Computed values

Na4K2I5Cl [C2/m] | HSE06 hybrid DFT | volume: 35.8 Å³ per atom
BaSrY2O5 [P-1], P-1 order with 100% unlike pairs | HSE06 hybrid DFT | volume: 16.6 Å³ per atom
MgAgAlSe3 [Cm], Cm order with 71% unlike pairs | r2SCAN meta-GGA | volume: 25.2 Å³ per atom
Ga2Al2NP3 [Cm], +1% biaxial strain in the (100) plane | PET-OMat-S (machine-learned potential) | volume: 18.2 Å³ per atom